Simulation summary

homogeneous gas reaction in which WO(CH$_{3}$)$_{2}$F$_{2}$ and Al(CH$_{3}$)$_{3}$ swap ligands to yield WO(CH$_{3}$)$_{3}$F and Al(CH$_{3}$)$_{2}$F / PBE0-D3(BJ)//ωB97X-D3(BJ) (remark: not checked against measurements) / enthalpy change of the reaction at 298 K: -52.1 kJ mol⁻¹
gas-phase silylation reaction Sn(N(CH$_{3}$)$_{2}$)4 + SiH$_{4}$ → Sn(N(CH$_{3}$)$_{2}$)3(SiH$_{3}$) + HN(CH$_{3}$)$_{2}$ / PBE0-D3(BJ)//ωB97X-D3(BJ) (remark: not checked against measurements) / enthalpy change of the reaction at 298 K: -31.6 kJ mol⁻¹
abstraction reaction IrCl(CO)$_{3}$ + SiCl$_{3}$ → Ir(CO)$_{3}$ + SiCl$_{4}$ in the gas phase / PBE0-D3(BJ)//ωB97X-D3(BJ) (remark: the same calculation in ωB97M-V missed its lab check on transition metals' reaction enthalpies; strong spin-orbit coupling is left out) / enthalpy change of the reaction at 298 K: -66.7 kJ mol⁻¹
the gas-phase reaction CH2CCHNH2 → CH2CCH + NH2 / ωB97M(2)//PBE0-D3(BJ) (remark: not checked against measurements) / reaction enthalpy Δ$_{r}$H at T = 298 K: 327.1 kJ mol⁻¹
gas-phase reaction Zn(C2H5)2 → ZnH(C2H5) + C2H4 / rev-vdW-DF2//PBE0-D3(BJ) (remark: the same calculation in ωB97M-V missed its lab check) / reaction enthalpy Δ$_{r}$H at T = 298 K: 96.9 kJ mol⁻¹
gas-phase protolysis Ti(N(CH3)2)3Cp + CH3OH → Ti(N(CH3)2)2(CH3O)Cp + HN(CH3)2 / PW6B95-D3(BJ)//ωB97X-D3(BJ) (remark: the same calculation in ωB97M-V missed its lab check on transition metals' reaction enthalpies) / enthalpy change of the reaction at 298 K: -67.3 kJ mol⁻¹
homogeneous gas reaction in which TaH$_{3}$I$_{2}$ and BH$_{3}$ swap ligands to yield TaH$_{4}$I and BH$_{2}$I / r2SCAN-D4//ωB97X-D3(BJ) (remark: not checked against measurements) / enthalpy change of the reaction at 298 K: 118.5 kJ mol⁻¹
abstraction reaction Sn(CH$_{3}$)$_{4}$ + CH$_{3}$ → Sn(CH$_{2}$)(CH$_{3}$)$_{3}$ + CH$_{4}$ in the gas phase / PW6B95-D3(BJ)//ωB97X-D3(BJ) / enthalpy change of the reaction at 298 K: -11.9 kJ mol⁻¹
the gas-phase ligand exchange GaF3 + SiCl4 → GaClF2 + SiCl3F / CCSD(T)//ωB97X-D3(BJ) (remark: not checked against measurements) / enthalpy change of the reaction at 298 K: -88.8 kJ mol⁻¹
homogeneous gas reaction in which Pt(CH$_{3}$)Cl(CO)$_{2}$ and Al(CH$_{3}$)$_{3}$ swap ligands to yield Pt(CH$_{3}$)$_{2}$(CO)$_{2}$ and Al(CH$_{3}$)$_{2}$Cl / PW6B95-D3(BJ)//ωB97X-D3(BJ) (remark: not checked against measurements) / enthalpy change of the reaction at 298 K: -71.2 kJ mol⁻¹
the gas-phase protolysis Ni(tmeda)ClF + HF → Ni(tmeda)F2 + HCl, tmeda: tetramethylethylenediamine / ωB97M-V//ωB97X-D3(BJ) (remark: this method missed its lab check on transition metals' reaction enthalpies) / enthalpy change of the reaction at 298 K: 58.5 kJ mol⁻¹ / Gibbs free energy of the products relative to the reactants at 100 °C and 1 bar: 57.3 kJ mol⁻¹ / Gibbs free energy of the products relative to the reactants at 200 °C and 1 bar: 56.9 kJ mol⁻¹ / Gibbs free energy of the products relative to the reactants at 300 °C and 1 bar: 56.5 kJ mol⁻¹ / Gibbs free energy of the products relative to the reactants at 400 °C and 1 bar: 56.1 kJ mol⁻¹
gas-phase proton-transfer reaction WOF$_{4}$ + H$_{2}$O$_{2}$ → WO(OOH)F$_{3}$ + HF / r2SCAN-D4//ωB97X-D3(BJ) (remark: the same calculation in ωB97M-V missed its lab check on transition metals' reaction enthalpies) / enthalpy change of the reaction at 298 K: 9.2 kJ mol⁻¹
ligand swap between SiH$_{2}$(CH$_{3}$)(N(CH$_{3}$)$_{2}$) and BH$_{3}$ in the gas phase, forming SiH$_{3}$N(CH$_{3}$)$_{2}$ + BH$_{2}$CH$_{3}$ / CCSD(T)//ωB97X-D3(BJ) (remark: not checked against measurements) / enthalpy change of the reaction at 298 K: -6.5 kJ mol⁻¹
gas-phase protolysis Ti(CH3)2Cp2 + N2H4 → Ti(NH2NH)(CH3)Cp2 + CH4 / r2SCAN-D4//ωB97X-D3(BJ) (remark: the same calculation in ωB97M-V missed its lab check on transition metals' reaction enthalpies) / enthalpy change of the reaction at 298 K: -118.2 kJ mol⁻¹
gas-phase addition of H$_{2}$S to MoOCl$_{4}$ to form Mo(OH)(SH)Cl$_{4}$ / PW6B95-D3(BJ)//ωB97X-D3(BJ) (remark: not checked against measurements) / enthalpy change of the reaction at 298 K: 68.3 kJ mol⁻¹
the gas-phase ligand exchange Rh(CH2CHCH2)(CO)2 + In(CH3)3 → Rh(CH3)(CO)2 + In(CH2CHCH2)(CH3)2 / PW6B95-D3(BJ)//ωB97X-D3(BJ) (remark: not checked against measurements) / enthalpy change of the reaction at 298 K: 157.7 kJ mol⁻¹
gas-phase silylation reaction Nb(N(CH$_{3}$)$_{2}$)5 + Si$_{2}$H$_{6}$ → Nb(N(CH$_{3}$)$_{2}$)4(SiH$_{3}$) + SiH$_{3}$N(CH$_{3}$)$_{2}$ / r2SCAN-D4//ωB97X-D3(BJ) (remark: not checked against measurements) / enthalpy change of the reaction at 298 K: 12.5 kJ mol⁻¹
gas-phase proton-transfer reaction Ta(CH$_{3}$O)$_{2}$F$_{3}$ + CH$_{3}$OH → Ta(CH$_{3}$O)$_{3}$F$_{2}$ + HF / ωB97M-V//ωB97X-D3(BJ) (remark: this method missed its lab check on transition metals' reaction enthalpies) / enthalpy change of the reaction at 298 K: 28.2 kJ mol⁻¹ / Gibbs free energy of the products relative to the reactants at 100 °C and 1 bar: 36.6 kJ mol⁻¹ / Gibbs free energy of the products relative to the reactants at 200 °C and 1 bar: 39.3 kJ mol⁻¹ / Gibbs free energy of the products relative to the reactants at 300 °C and 1 bar: 42.1 kJ mol⁻¹ / Gibbs free energy of the products relative to the reactants at 400 °C and 1 bar: 44.8 kJ mol⁻¹
gas-phase protolysis Cu(iPr-amd) + (CH3)3CNH2 → Cu((CH3)3CNH) + HiPr-amd, HiPr-amd: N,N'-diisopropylacetamidine, iPr-amd: N,N'-diisopropylacetamidinate / PW6B95-D3(BJ)//ωB97X-D3(BJ) (remark: the same calculation in ωB97M-V missed its lab check on transition metals' reaction enthalpies) / enthalpy change of the reaction at 298 K: 66.5 kJ mol⁻¹
gas-phase abstraction Rh(MeCp)(chd) + OH → Rh(cyclo[CH2CHCHCHCHCH])(MeCp) + H2O, chd: 1,3-cyclohexadiene / PW6B95-D3(BJ)//ωB97X-D3(BJ) (remark: the same calculation in ωB97M-V missed its lab check on transition metals' reaction enthalpies) / enthalpy change of the reaction at 298 K: -153.0 kJ mol⁻¹
homogeneous gas reaction in which TaF$_{5}$ and GeH$_{4}$ swap ligands to yield TaHF$_{4}$ and GeH$_{3}$F / ωB97M-V//ωB97X-D3(BJ) (remark: not checked against measurements) / enthalpy change of the reaction at 298 K: 115.9 kJ mol⁻¹ / Gibbs free energy of the products relative to the reactants at 100 °C and 1 bar: 106.6 kJ mol⁻¹ / Gibbs free energy of the products relative to the reactants at 200 °C and 1 bar: 103.9 kJ mol⁻¹ / Gibbs free energy of the products relative to the reactants at 300 °C and 1 bar: 101.3 kJ mol⁻¹ / Gibbs free energy of the products relative to the reactants at 400 °C and 1 bar: 98.7 kJ mol⁻¹
the gas-phase insertion Sn(CH3)4 + SiCl2 → Sn(SiCl2CH3)(CH3)3 / CCSD(T)//ωB97X-D3(BJ) / enthalpy change of the reaction at 298 K: -190.6 kJ mol⁻¹
the gas-phase ligand exchange Ta((CH3)3CN)(N(CH3)2)3 + SiH2I2 → Ta((CH3)3CN)(N(CH3)2)2I + SiH2IN(CH3)2 / ωB97M-V//ωB97X-D3(BJ) (remark: not checked against measurements) / enthalpy change of the reaction at 298 K: -83.9 kJ mol⁻¹ / Gibbs free energy of the products relative to the reactants at 100 °C and 1 bar: -86.8 kJ mol⁻¹ / Gibbs free energy of the products relative to the reactants at 200 °C and 1 bar: -87.2 kJ mol⁻¹ / Gibbs free energy of the products relative to the reactants at 300 °C and 1 bar: -87.5 kJ mol⁻¹ / Gibbs free energy of the products relative to the reactants at 400 °C and 1 bar: -87.8 kJ mol⁻¹
gas-phase abstraction Rh(EtCp)(cod) + CH3 → Rh(cyclo[C(CH2CH2)CHCHCHCH])(cod) + CH4, cod: 1,5-cyclooctadiene / PW6B95-D3(BJ)//ωB97X-D3(BJ) (remark: the same calculation in ωB97M-V missed its lab check on transition metals' reaction enthalpies) / enthalpy change of the reaction at 298 K: -18.2 kJ mol⁻¹
gas-phase ligand exchange PtH2(MeCp)(CH3) + BH3 → PtH3(MeCp) + BH2CH3 / r2SCAN-D4//ωB97X-D3(BJ) (remark: not checked against measurements) / enthalpy change of the reaction at 298 K: -81.8 kJ mol⁻¹
homogeneous gas reaction in which IrHF$_{5}$ and SiH$_{4}$ swap ligands to yield IrH$_{2}$F$_{4}$ and SiH$_{3}$F / CCSD(T)//ωB97X-D3(BJ) (remark: not checked against measurements; a species has a lower, rearranged form; strong spin-orbit coupling is left out) / enthalpy change of the reaction at 298 K: -287.9 kJ mol⁻¹
the gas-phase insertion BCl3 + GeH2 → BCl2GeH2Cl / PBE0-D3(BJ)//ωB97X-D3(BJ) / enthalpy change of the reaction at 298 K: -157.0 kJ mol⁻¹
gas-phase silylation TaH3Cp2 + Si2H6 → TaH2(SiH3)Cp2 + SiH4 / PBE0-D3(BJ)//ωB97X-D3(BJ) (remark: not checked against measurements) / enthalpy change of the reaction at 298 K: -40.0 kJ mol⁻¹
insertion In(CH$_{3}$)$_{3}$(g) + GeH$_{2}$(g) → In(GeH$_{2}$CH$_{3}$)(CH$_{3}$)$_{2}$(g) / PW6B95-D3(BJ)//ωB97X-D3(BJ) / enthalpy change of the reaction at 298 K: -207.9 kJ mol⁻¹
gas-phase ligand exchange Ti(CH3)2Cp2 + SiH2Cl2 → Ti(CH3)Cp2Cl + SiH2ClCH3 / ωB97M-V//ωB97X-D3(BJ) (remark: not checked against measurements) / enthalpy change of the reaction at 298 K: -96.1 kJ mol⁻¹ / Gibbs free energy of the products relative to the reactants at 100 °C and 1 bar: -99.1 kJ mol⁻¹ / Gibbs free energy of the products relative to the reactants at 200 °C and 1 bar: -99.8 kJ mol⁻¹ / Gibbs free energy of the products relative to the reactants at 300 °C and 1 bar: -100.4 kJ mol⁻¹ / Gibbs free energy of the products relative to the reactants at 400 °C and 1 bar: -101.0 kJ mol⁻¹
the gas-phase reaction MoH2Cp2 + Si(NH2)(OSiH3)3 → MoH(NHSi(OSiH3)3)Cp2 + H2, second reactant: a molecular model of an amino group on oxide; surface modeled: silicon oxynitride / PBE0-D3(BJ)//ωB97X-D3(BJ) (remark: not checked against measurements) / enthalpy change of the reaction at 298 K: 25.0 kJ mol⁻¹
gas-phase protolysis Hf(N(CH3)2)3Cp + HCOOH → Hf(N(CH3)2)2(HCOO)Cp + HN(CH3)2 / PBE0-D3(BJ)//ωB97X-D3(BJ) (remark: the same calculation in ωB97M-V missed its lab check on transition metals' reaction enthalpies) / enthalpy change of the reaction at 298 K: -97.8 kJ mol⁻¹